formula, system, functional, result
fifth transition state in the aqueous cleavage of the Si-N bond of Si(NH2)3-NH2 (a cluster model of silicon nitride) by water (helped by H2PO4⁻), "3 further explicit waters, etchant at 1 mol/L, associative path; at this point: 2 H transfers", ωB97M-V/SMD//B3LYP-D4, Wiberg bond order between the central Si and the leaving N 0.57; q_IAO(central Si) 1.71 e; IAO charge on the leaving N -0.89 e
INT2 for aqueous H3PO4-assisted Si–N hydrolysis of the Si3N4 model cluster Si(OH)2F-NHSiH3, "3 further explicit waters, etchant at 1 mol/L, associative path; at this point: adduct", ωB97M-V/SMD//B3LYP-D4, Wiberg bond order between the central Si and the leaving N 0.54; q_IAO(central Si) 1.91 e; IAO charge on the leaving N -0.98 e
fifth intermediate in the aqueous cleavage of the Si-N bond of Si(NHSiH3)2(OH)-NHSiH3 (a cluster model of silicon nitride) by HF with H3PO4, "3 further explicit waters, etchant at 1 mol/L, its parts already together, associative path; at this point: adduct", ωB97M-V/SMD//B3LYP-D4, Wiberg bond order between the central Si and the leaving N 0.82; q_IAO(central Si) 1.81 e; IAO charge on the leaving N -1.17 e; Wiberg bond index of the newly formed Si–F bond 0.49
third saddle point on the path by which H2SO4 cleaves the Si–N bond of the silicon nitride model compound Si(NH2)3-N(SiH3)2 in water, "3 further explicit waters, etchant at 1 mol/L, its parts already together, associative path; at this point: H transfer", ωB97M-V/SMD//B3LYP-D4, Wiberg bond order between the central Si and the leaving N 0.71; q_IAO(central Si) 1.75 e; IAO charge on the leaving N -1.34 e